DFT results

Within r²SCAN, H at an interstitial site in amorphous InGaZnO₄ formed by cooling at 3 K/ps (mean over samples, Fermi level at the conduction band minimum, against ½H2) (remark: a learned potential made the glass; the activation energy is too high, to judge by measurements) is found to have a formation energy of the most stable site plus percolation barrier for migration, charge +1 of 0.09 eV.

Within HSE06 (relaxed in HSE06), H interstitial in 5:1:6 (In:Ga:Zn) amorphous In-Ga-Zn oxide (mean over samples, Fermi level at the conduction band minimum, against ½H2) (remark: a learned potential made the glass; the activation energy is too high, to judge by measurements) is found to have a formation energy of the most stable site plus percolation barrier for migration, charge +1 of -0.04 eV.

H interstitial in 2:1:1 (In:Ga:Zn) amorphous In-Ga-Zn oxide (171-atom sample no. 5, Fermi level at the conduction band minimum, against ½H2) was studied in HSE06 (remark: a learned potential made the glass; the activation energy is too high, to judge by measurements), where its formation energy of the most stable site plus percolation barrier for migration, charge +1 equals 0.15 eV.

interstitial H in amorphous In-Hf-Zn oxide (In:Hf:Zn = 3:1:2) (145-atom sample no. 1, Fermi level at the conduction band minimum, against ½H2) was studied in r²SCAN (remark: a learned potential made the glass; the activation energy is too high, to judge by measurements on In-Ga-Zn oxides), where its formation energy of the most stable site plus percolation barrier for migration, charge +1 equals 0.25 eV.